Ag6Zn (space group R-3m) by r2SCAN meta-GGA → electron occupation of the 4d subshell per silver atom 9.9, band center ε_4d − E_F of occupied Ag states -4.87 eV, electron occupation of the 3d subshell per zinc atom 10, band center ε_3d − E_F of occupied Zn states -7.66 eV